Calculated properties

* hexagonal LaTiGe$_3$ (P6$_3$/mmc, No. 194), (10-12) slab: DFT-r2SCAN work function Φ 3.9 eV
* hexagonal Mg$_2$Sn$_3$O$_8$ (P6$_3$mc, No. 186): DFT-HSE06 theoretical direct band gap 4.02 eV, theoretical E$_g$^SOC 4.02 eV
* orthorhombic Mn$_4$FeGe (Cmmm, No. 65): DFT-r2SCAN magnetization M 0.0 μ_B/atom
* cubic LiSc$_3$O$_4$ (Pm-3m, No. 221): r²SCAN+rVV10 magnetization M 0.0 μ_B/atom
* tetragonal CoAl$_5$ (I4/mcm, No. 140), (100) slab, spin polarization neglected: DFT-PBEsol surface energy 1.5 J/m^2
* monoclinic Mg$_{16}$Cr$_7$NbN$_{24}$ (Pm, No. 6): DFT-HSE06 theoretical energy band gap 1.8 eV
* monoclinic Li$_2$PdO$_3$ (C2/m, No. 12): r²SCAN+rVV10 heat of formation -1.5 eV per atom
* tetragonal AgMg$_2$GaSe$_4$ (I-42m, No. 121): the study of doping limits (r²SCAN+rVV10, against HSE06's band edges) n-type doping limit below the conduction band minimum 0.61 eV, p-type doping limit above the VBM 0.71 eV